DFT results

Compound & Case & Theory & Remark & Nuclear quadrupole coupling constant C_Q of ⁷¹Ga [MHz] \\
\hline
amorphous In-Ga-Zn oxide (In:Ga:Zn = 1:4:1) & Ga atom (bonded to 5 O; 3.84 Å from the defect) at an O vacancy (charge +2; the missing O was bonded to 1 In, 2 Ga and 1 Zn; nearest metals In at 2.4 Å, Ga at 2.5 Å, Zn at 2.7 Å, Ga at 2.8 Å and Zn at 3.2 Å) & LAK on r2SCAN geometries & such values missed their lab check; a learned potential made the glass; includes a lasting rearrangement of the glass & -20.4 \\